interstitially incorporated C close to where the SiO2 film meets the 4H-SiC(1-100) substrate (1.0 Å into the amorphous SiO2 from interface 2, bonded to 1 C + 1 O at charge +2, bonded to 1 C + 1 O + 1 Si at charge -2) was studied in HISS (remark: one site in one model; a metastable level in HSE06; includes a wider rearrangement of the stack; the defect moves or rebonds away from this site; not converged with the cell's size; the same calculation in HSE06 missed its lab check), where its ε(+1/0) − E_VBM, 4H-SiC equals 0.42 eV.